Computed values

Crystal & Symmetry & Theory & Average of the 3 shortest interatomic distances from the Sb site [Å] \\
\hline
B$_2$NSb & C2/m, no. 12 & rVV10 & 2.413 \\
ordered Si$_{2.5}$Ge$_{0.5}$Sb$_4$ & Cc, no. 9 & DFT (PBE) & 2.680 \\
AlB$_4$N$_4$Sb & Cm, no. 8 & rev-vdW-DF2 & 2.367 \\